With r²SCAN+U, we obtain for MgCoO2 (space group P21/m) an effective electron mass in the b direction of 4.4 m0.

With r²SCAN+rVV10, we obtain for CdS (space group R3m) a me* (∥ ab) of 0.17 m0 and a me*[001] of 0.16 m0. Experiment gives CdS (P63mc) an electron mass of 0.21 m_e (single crystal, in the basal plane) and an electron mass of 0.2 m_e (single crystal, along c).

With r²SCAN+U, we obtain for RbTl2UCl6 (space group R3) a me* (∥ ab) of 1.7 m0 and a me*[001] of 1.1 m0.

With DFT (r2SCAN), we obtain for infinite-layer CaCuO2 a me* (∥ ab) of 0.55 m0 and a me*[001] of 3.8 m0.

With r²SCAN+U, we obtain for FeW(PO4)2 (space group P21/m) an effective electron mass in the b direction of 1.1 m0 and an electron mass parallel to the a-axis of 13 m0.

Calculations on C14H11BrN2O4 (space group P-1) with r²SCAN+rVV10 yield a me* at 9° from the ab-plane normal of 4.0 m0, a me* at 9° from a of 13 m0 and a conduction-band effective mass 2° off the ac-plane normal of 17 m0.

Calculations on YAlIrO6 (space group P-31c) with DFT (r2SCAN) yield a me* (∥ ab) of 2.3 m0 and a me*[001] of 5.4 m0.

Calculations on Sm2Te2S (space group Cmcm) with r²SCAN+rVV10 yield an electron mass parallel to the a-axis of 0.35 m0, an effective electron mass in the b direction of 0.47 m0 and a me*[001] of 0.66 m0.

Calculations on Tl3Ho2ScSe6 (space group C2/m) with r²SCAN+rVV10 yield an electron mass parallel to the a-axis of 0.64 m0, an effective electron mass in the b direction of 0.75 m0 and a conduction-band effective mass normal to the (001) plane of 6.0 m0.

Calculations on Co3TeO6 (space group C2/c) with r²SCAN+U yield an effective electron mass in the b direction of 0.38 m0, a me* at 14° from the ab-plane normal of 0.40 m0 and a me* at 14° from a of 0.44 m0.

Calculations on SrFe(TeO3)2 (space group C2/c) with r²SCAN+U yield a me* at 10° from [10−1] of 2.7 m0, a me* at 3° from [101] of 5.8 m0 and an effective electron mass in the b direction of 7.9 m0.

With r²SCAN+rVV10, we obtain for C14H10ClNO6 (space group P-1) a conduction-band effective mass 18° off the ac-plane normal of 3.6 m0, a me* at 13° from [011] of 7.4 m0 and a me* at 27° from a of 15 m0.

Calculations on NaCdF4 (space group P21/c) with DFT (r2SCAN) yield a me* (5° from [001]) of 1.9 m0, an effective electron mass in the b direction of 5.1 m0 and a conduction-band effective mass 5° off the bc-plane normal of 13 m0.

With r²SCAN+U, we obtain for Li4Y3VO8 (space group C2) a conduction-band effective mass 2° off the bc-plane normal of 20 m0 and an effective electron mass in the b direction of 50 m0.

Calculations on RbMgZnBr5 (space group C2/c) with r²SCAN+rVV10 yield a me* at 6° from the ab-plane normal of 0.33 m0, an effective electron mass in the b direction of 0.34 m0 and a me* at 6° from a of 0.39 m0.

Calculations on La2US5 (space group Pnma) with DFT (r2SCAN) yield an effective electron mass in the b direction of 0.92 m0, an electron mass parallel to the a-axis of 1.2 m0 and a me*[001] of 1.5 m0.

Calculations on La3YO6 (space group R-3) with DFT (r2SCAN) yield a me* (∥ ab) of 0.66 m0 and a me*[001] of 0.57 m0.

With DFT (r2SCAN), we obtain for GeSiON2 (space group Cm) a me* at 15° from [101] of 0.42 m0, a me* at 8° from [10−1] of 0.47 m0 and an effective electron mass in the b direction of 0.50 m0.

Calculations on Tl2S3 (space group Cmc21) with r²SCAN+rVV10 yield an effective electron mass in the b direction of 0.30 m0, an electron mass parallel to the a-axis of 0.32 m0 and a me*[001] of 0.33 m0.

Calculations on Ag2TeSeS2 (space group Cc) with r²SCAN+rVV10 yield a me* at 6° from [10−1] of 0.33 m0, an effective electron mass in the b direction of 0.42 m0 and a me* at 3° from [101] of 1.1 m0.

Calculations on EuReH9 (space group P63/mmc) with DFT (r2SCAN) yield a me* (∥ ab) of 1.6 m0 and a me*[001] of 0.85 m0.

With r²SCAN+rVV10, we obtain for Cs2KUTe4 (space group P2/m) an effective electron mass in the b direction of 1.2 m0 and a me* at 12° from [101] of 31 m0.

With DFT (r2SCAN), we obtain for Dy3NiAlS7 (space group P63) a me* (∥ ab) of 6.9 m0 and a me*[001] of 4.8 m0.

With DFT (r2SCAN), we obtain for Ac2ZrN2S2 (space group I4/mmm) a me* (∥ ab) of 0.23 m0 and a me*[001] of 10 m0.

With r²SCAN+rVV10, we obtain for RbPaBi2 (space group R-3m) a me* (∥ ab) of 15 m0 and a me*[001] of 14 m0.

With r²SCAN+U+rVV10, we obtain for NH4Fe(HCO2)Cl2 (space group C2/c) a me* (14° from [001]) of 6.8 m0, an effective electron mass in the b direction of 9.2 m0 and a conduction-band effective mass 14° off the bc-plane normal of 23 m0.

With DFT (r2SCAN), we obtain for Ca2ZnMoO6 (space group P21/c) an effective electron mass in the b direction of 2.0 m0, a me* (16° from [001]) of 3.3 m0 and a conduction-band effective mass 16° off the bc-plane normal of 4.3 m0.

With r²SCAN+rVV10, we obtain for ZnGaAlTe4 (space group I-4) a me* (∥ ab) of 0.39 m0 and a me*[001] of 0.47 m0.

With r²SCAN+rVV10, we obtain for KMo2O2F9 (space group P2/c) a me* at 2° from a of 9.4 m0 and an effective electron mass in the b direction of 30 m0.

Calculations on Ca(NH3)2Br2 (space group C2/m) with r²SCAN+rVV10 yield a me* at 29° from [10−1] of 0.38 m0, a me* at 12° from [101] of 0.43 m0 and an effective electron mass in the b direction of 0.46 m0.

Calculations on SrCeAgSe3 (space group Cmcm) with r²SCAN+rVV10 yield an effective electron mass in the b direction of 5.9 m0, an electron mass parallel to the a-axis of 12 m0 and a me*[001] of 17 m0.

Calculations on RbEuPSe4 (space group P21/m) with r²SCAN+rVV10 yield an effective electron mass in the b direction of 0.72 m0, a me* at 11° from [10−1] of 1.1 m0 and a me* at 8° from [101] of 1.6 m0.